First-principles data

Task: estimate the r2SCAN result for an O atom (bonded to 2 In, 1 Ga and 1 Zn; 3.49 Å from the defect) at an O vacancy (charge 0; the missing O was bonded to 1 Ga and 3 Zn; nearest metals Ga at 1.6 Å, Zn at 1.8 Å, Zn at 1.8 Å, Zn at 3.1 Å and Ga at 3.4 Å) in amorphous InGaZnO4 (cooled at 3 K/ps) (remark: not checked against measurements; a learned potential made the glass; with the core hole its sign may differ).
Answer: initial-state O 1s binding-energy shift (relative to its element's mean in the defect-free film) -0.08 eV and initial-state O 1s binding-energy shift (relative to the same atom without the defect) -0.01 eV